SnSiO4 in P-421m, (100) surface, 6.7 Å film / HSE06@PBE / EA: 5.39 eV
Ta3NbN4 in Cmm2, no. 35, sulfur dopant on a nitrogen site (SN) (next to 2 Nb and 4 Ta), doped with 12.5% sulfur / PBE / a: 5.888 Å / lattice constant b: 6.012 Å / c-axis lattice parameter: 5.202 Å / doped-site bond distance d_avg, averaged over the 6 nearest neighbours: 2.352 Å / change in average atomic volume: 5.329 %
Al2B2PN3 in Pm, no. 6 / PBEsol (remark: doubtful) / mean density of states in a window of roughly ±0.4 eV centred on EF: 0.152 states/eV per atom
Si9Ge3N16 in P1, no. 1, neutral vacancy on the nitrogen sublattice (VN) (site 5 of 16), 28 atoms per supercell / PBE / total spin magnetic moment of the cell: 1 Bohr magnetons / largest atomic spin magnetic moment: 0.097 Bohr magnetons